Simulation summary

Ag₂MnSiS₄ (I4̄) was studied in r²SCAN, where its elastic shear modulus equals 16 GPa and its elastic modulus equals 44 GPa.
Li4TaNb3O12 (R3) was studied in r²SCAN, where its B_0 equals 121 GPa.
BaZr(AsO₄)₂ (C2/m) was studied in r²SCAN+rVV10, where its cell volume per atom equals 15.6 Å³ per atom.
Within a photodiode's simulation (drift-diffusion, with HSE06's gap and carriers and r²SCAN's spectrum), Tl₂CeCu₂Se₄ (C2/m) (wavelength: 850, thickness: 1500, diameter: 30, bias: 3, gap: HSE06, bands: hse06) is found to have a photodiode 3 dB bandwidth of 0.1752 GHz, a quantum efficiency at a wavelength of 850 nm of 96 %, an efficiency-bandwidth product of 0.17 GHz and a photodiode saturation current density of 43.1 A/cm².